Simulation summary

The (010) surface of Pt3Ni2Al [Cmmm] (11.6 Å film) was studied in EAM (force field), where its surface energy equals 2.03 J/m².

Within DFT-LDA, a neutral La vacancy (next to 3 Bi and 3 Te) in La8SnBi3Te4 [R-3m] (32-atom cell) is found to have a density of states within about 0.4 eV of the Fermi level of 0.343 states/eV per atom.

VNiGe [Pnma] was studied in DFT (PBEsol), where its volume equals 12.6 Å³ per atom.

The (11-20) surface of NiAgCu3 [R3m] (7.8 Å film) was studied in r²SCAN+rVV10, where its net magnetic moment equals 0.11 μB per atom.